Calculated properties

monoclinic HfO2 (P21/c), Ta migration by the interstitial mechanism, path: the lowest for long-range travel along one line, charge +2 | r2SCAN (remark: a rival form or path lies close; the supercell may bias an open shell's anisotropy; not checked against measurements) | slope of the migration barrier with tensile biaxial strain in the (001) plane -138 meV/% | slope of the migration barrier with tensile strain under uniaxial stress along [100] 18 meV/%